According to r2SCAN+rVV10, MoO2Cl2 adsorbed on Si(110) at 1 ML H coverage (one H on every top-layer Si) (1.25 nm² cell) has a closest approach of the molecule's Mo to any surface H atom of 2.87 angstrom.